PBE predicts that a neutral vacancy on the O sublattice in Föppl-structure lithium peroxide (supercell size: 32 atoms) has a largest atomic shift in the host crystal of 0.198 angstrom.
PBEsol gives trigonal Zn$_2$HgCdS$_4$ (space group P3m1) an a-axis lattice constant of 3.939 angstrom, a lattice parameter c of 13.09 angstrom, a ρ of 5.401 g/cm^3, a mean nearest-neighbour (NN) spacing of 2.374 angstrom and a minimum nearest-neighbour distance of 2.311 angstrom.